Computed values

crystal; theory; Hirshfeld charge on the Rh in the product [e]
the gas-phase oxidative addition Rh(EtCp)(CO) + H2O → RhH(EtCp)(OH)(CO); ωB97X-D3(BJ); 0.37